First-principles data

TiPdIn [P63/mmc], on the lattice of TiPdAl by LAK => density of electronic states g(E) within roughly 0.2 eV on either side of the Fermi level 0.629 states/eV per atom
W₃V₂Ti₂ [R3̄m] by r2SCAN meta-GGA => V/N 15.2 Å3/atom